Simulation summary

the reaction MoF5* + Si* → MoF4* + SiF* on Mo(110) by RPBE//rev-vdW-DF2 -> energy barrier measured from the isolated adsorbed reactants 0.75 eV
H2* + O* → OH* + H* on Ru(10-15) (8.9 O/nm² precoverage), lateral cell area: 1.35 nm² by r²SCAN+rVV10//rev-vdW-DF2 (remark: the same calculation in rev-vdW-DF2 missed its lab check on clean surfaces' barriers; the layer rearranges into a higher form than its reference, and a lower one may exist; the search may have missed a lower arrangement of the layer) -> energy barrier measured from the isolated adsorbed reactants 0.40 eV, reverse activation energy relative to the separately adsorbed products 1.27 eV, difference in gas-referenced transition-state energy between the covered and clean surfaces (covered − clean) 1.23 eV